Simulation summary

amorphous gallium zinc oxide with an atomic Ga:Zn ratio of 1:2, O atom (bonded to 2 Ga and 2 Zn; 3.55 Å from the defect) at an O vacancy (charge +2; the missing O was bonded to 1 Ga and 3 Zn; nearest metals Ga at 2.1 Å, Zn at 2.2 Å, Zn at 2.4 Å, Zn at 3.1 Å and Zn at 3.1 Å) by LAK on r2SCAN geometries (remark: such values missed their lab check; a learned potential made the glass) → ¹⁷O quadrupole coupling constant (C_Q) -2.06 MHz